Calculated properties

Sb migration by the vacancy mechanism in TaN (P-6m2) (on N's site, paired with a vacancy of N) was studied in PBEsol on r²SCAN geometries (remark: the same calculation in r2SCAN missed its lab check; a structure wasn't relaxed in its final electronic state), where its extrinsic diffusion activation energy (fixed vacancy concentration) equals 4.01 eV.

Within RPBE on r²SCAN geometries, Ga migration by the vacancy mechanism in Ru2Al3 (I4/mmm) (on Al's site, paired with a vacancy of Al) (remark: the same calculation in r2SCAN missed its lab check; an upper bound) is found to have an extrinsic diffusion activation energy (fixed vacancy concentration) of 0.76 eV.

Ru diffusion by exchange with a vacancy in Al1 Rh1 (Pm-3m, no. 221) (on the Rh sublattice, in a pair with one Rh vacancy) was studied in RPBE on r²SCAN geometries (remark: the same calculation in r2SCAN missed its lab check), where its extrinsic diffusion activation energy (fixed vacancy concentration) equals 3.75 eV.

Within RPBE on r²SCAN geometries, Au diffusion by exchange with a vacancy in Ni3 Si1 (Pm-3m, no. 221) (on the Ni sublattice, in a pair with one Ni vacancy) (remark: the same calculation in r2SCAN missed its lab check; an upper bound) is found to have an extrinsic diffusion activation energy (fixed vacancy concentration) of 0.77 eV.

Within PBEsol on r²SCAN geometries, Y diffusion by exchange with a vacancy in C1 N1 Ti2 (I4_1/amd, no. 141) (atomically ordered alloy, impurity substituting for titanium and paired with a vacant titanium site) (remark: the same calculation in r2SCAN missed its lab check) is found to have an extrinsic diffusion activation energy (fixed vacancy concentration) of 4.38 eV.

Re diffusion by exchange with a vacancy in Ru1 Si1 (Pm-3m, no. 221) (on the Si sublattice, in a pair with one Si vacancy) was studied in RPBE on r²SCAN geometries (remark: the same calculation in r2SCAN missed its lab check; may not be converged with the cell's size), where its extrinsic diffusion activation energy (fixed vacancy concentration) equals 1.64 eV.

Within optB86b-vdW on r²SCAN geometries, Os diffusion by exchange with a vacancy in N1 Nb1 (P-6m2, no. 187) (on the Nb sublattice, in a pair with one Nb vacancy) (remark: the same calculation in r2SCAN missed its lab check) is found to have an extrinsic diffusion activation energy (fixed vacancy concentration) of 2.25 eV.

Within optB86b-vdW on r²SCAN geometries, Mn diffusion by exchange with a vacancy in N3 Nb4 (I4/mmm, no. 139) (on the Nb sublattice, in a pair with one Nb vacancy) (remark: the same calculation in r2SCAN missed its lab check) is found to have an extrinsic diffusion activation energy (fixed vacancy concentration) of 3.11 eV.

Within optB86b-vdW on r²SCAN geometries, Na diffusion by exchange with a vacancy in B2 Zr1 (P6/mmm, no. 191) (on the Zr sublattice, in a pair with one Zr vacancy) (remark: the same calculation in r2SCAN missed its lab check; may not be converged with the cell's size; a lower, disordered structure isn't counted) is found to have an extrinsic diffusion activation energy (fixed vacancy concentration) of 5.34 eV.

Within RPBE on r²SCAN geometries, Na diffusion by exchange with a vacancy in C1 Hf1 (Fm-3m, no. 225) (on the Hf sublattice, in a pair with one Hf vacancy) (remark: the same calculation in r2SCAN missed its lab check; a lower path may be missing) is found to have an extrinsic diffusion activation energy (fixed vacancy concentration) of 2.61 eV.

Within RPBE on r²SCAN geometries, Ta migration by the vacancy mechanism in MoN (Pnma) (on Mo's site, paired with a vacancy of Mo, axes b < c < a) (remark: the same calculation in r2SCAN missed its lab check; the perfect host can distort, which makes this less sure; a lower path may be missing) is found to have an extrinsic diffusion activation energy (fixed vacancy concentration) of 2.62 eV.

Ru migration by the vacancy mechanism in IrAl (Pm-3m) (on Ir's site, paired with a vacancy of Ir) was studied in PBEsol on r²SCAN geometries (remark: the same calculation in r2SCAN missed its lab check; an upper bound), where its extrinsic diffusion activation energy (fixed vacancy concentration) equals 5.19 eV.

Ga migration by the vacancy mechanism in Ti2AlC (P63/mmc) (on Al's site, paired with a vacancy of Al) was studied in RPBE on r²SCAN geometries (remark: the same calculation in r2SCAN missed its lab check), where its extrinsic diffusion activation energy (fixed vacancy concentration) equals 0.75 eV.

Ru diffusion by exchange with a vacancy in Al3 Nb1 (I4/mmm, no. 139) (from substitutional Ru on the Al sublattice plus an Al vacancy, the most stable pair having Ru on an Nb site) was studied in PBEsol on r²SCAN geometries (remark: the same calculation in r2SCAN missed its lab check), where its extrinsic diffusion activation energy (fixed vacancy concentration) equals 1.15 eV.

Within optB86b-vdW on r²SCAN geometries, Ir diffusion by exchange with a vacancy in Al1 N1 Ti2 (P6_3/mmc, no. 194) (on the Al sublattice, in a pair with one Al vacancy) (remark: the same calculation in r2SCAN missed its lab check) is found to have an extrinsic diffusion activation energy (fixed vacancy concentration) of 0.81 eV.

Within optB86b-vdW on r²SCAN geometries, Ni migration by the vacancy mechanism in PtAl2 (Fm-3m) (on Al's site, paired with a vacancy of Al) (remark: the same calculation in r2SCAN missed its lab check) is found to have an extrinsic diffusion activation energy (fixed vacancy concentration) of 0.87 eV.